In the lab, BiB3O6 (C2) shows a density of 4.9 g/cm³. According to r²SCAN, bismuth triborate (Pca2₁, #29) has a crystallographic density D_x of 6.35 g/cm³, an energy above the convex hull of competing phases of -18 meV/atom and a cohesive energy of 6.10 eV per atom.